DFT results

## W<sub>2</sub>Mo<sub>2</sub>S<sub>5</sub>Se<sub>3</sub> (Pm)
GFN1-xTB (tight binding) results
remark: doubtful
mean electron effective mass: 0.89 electron masses

## Pb<sub>2</sub>ZrTiO<sub>6</sub> (Amm2), +1% uniaxial strain along [010]
DFT (LDA) results
mean electron effective mass: 0.31 electron masses